DFT results

formula; space group; system; theory; E_surf [J m⁻²]
CrMo8; I4/mmm; (110)-oriented surface, t_film = 13.1 Å; r²SCAN; 3.0
LaRuSn3; I4mm; (100)-oriented surface, t_film = 9.5 Å; r²SCAN; 0.9